Calculated properties

Mg4Au3As in R-3m, #166
functional: r²SCAN
interband ε2 at 3 eV: 8.2
interband ε2 at 5 eV: 4.3

TiTaCAs in P-3m1
functional: r²SCAN
interband ε2 at 3 eV: 15
interband ε2 at 5 eV: 11

ScPd2Ga in P63/mmc, #194
functional: r²SCAN
interband ε2 at 3 eV: 12
interband ε2 at 5 eV: 6.5

YCo2Ga2 in P4/nmm, #129
functional: r²SCAN
interband ε2 at 0.5 eV: 88
interband ε2 at 0.75 eV: 48
interband ε2 at 1 eV: 45
interband ε2 at 1.25 eV: 37
interband ε2 at 1.5 eV: 25
interband ε2 at 2 eV: 15

Ag4Zn in C2/m, #12
functional: r²SCAN
interband ε2 at 3 eV: 3.2
interband ε2 at 5 eV: 3.6

V4Mo3Pd in P4/mmm, #123
functional: r²SCAN
interband ε2 at 0.5 eV: 97
interband ε2 at 0.75 eV: 92
interband ε2 at 1 eV: 111
interband ε2 at 1.25 eV: 58
interband ε2 at 1.5 eV: 48
interband ε2 at 2 eV: 29

Pd6GaAl2 in P42/mnm, #136
functional: r²SCAN
interband ε2 at 0.5 eV: 95
interband ε2 at 0.75 eV: 57
interband ε2 at 1 eV: 28
interband ε2 at 1.25 eV: 17
interband ε2 at 1.5 eV: 13
interband ε2 at 2 eV: 11

TaCo2B2 in P21/m
functional: r²SCAN
interband ε2 at 0.5 eV: 55
interband ε2 at 0.75 eV: 32
interband ε2 at 1 eV: 27
interband ε2 at 1.25 eV: 35
interband ε2 at 1.5 eV: 41
interband ε2 at 2 eV: 25